Calculated properties

compound & space group & theory & energy relative to the Cc structure [meV/atom] \\
\hline
α-quartz SiO2 & P3221 & CHGNet 0.3.0 (machine-learned potential) & 14.49 \\